According to r²SCAN+rVV10, a free-standing (011) film of 8 cation layers cut from polar orthorhombic (Pca21) HfO2 (polar axis c, with 1 × (O replaced by 2 F) on each face per 37 Å² cell) (remark: the same calculation in HSE06 missed its lab check; it may have no barrier to the lower form; only metastable; the k-mesh can miss a band edge) has an E_vac − E_VBM(bulk) at the positive polar surface of 7.54 eV and an ionisation energy from the bulk band edge (polarisation's negative face) of 8.85 eV. According to HSE06 on r²SCAN+rVV10 geometries, an isolated slab with 8 metal-atom layers built from bulk ferroelectric Pca21 ZrO2 in the (011) orientation (P along c, 1 Cl⁻ added to the P+ surface and 1 H⁺ to the P− surface per 38 Å²) (remark: not checked against measurements; sensitive to the arrangement of H; the k-mesh can miss a band edge) has an ionization energy (IE) of the surface toward which the polarization points of 9.07 eV, an ionization energy of the negative polar surface of 6.28 eV, an electron affinity of the positive polar surface of 4.36 eV, an EA (negative polar face) of 1.57 eV and a computed band gap (counting any surface states) of 4.7 eV. At the one-shot HSE06 on r²SCAN+rVV10 orbitals and geometries level, an isolated slab with 8 metal-atom layers built from bulk ferroelectric Pca21 Hf0.5Zr0.5O2 in the (110) orientation ([001] polar axis, layer-by-layer Hf/Zr ordering, adsorbate-free (2×1) cell) (remark: this method missed its lab check; the k-mesh can miss a band edge) shows an E_vac − E_VBM(bulk) averaged over both surfaces of 6.91 eV.